First-principles data

monoclinic C12H32N2O9 in C2 / rVV10 / formation energy per atom: -0.47 eV atom⁻¹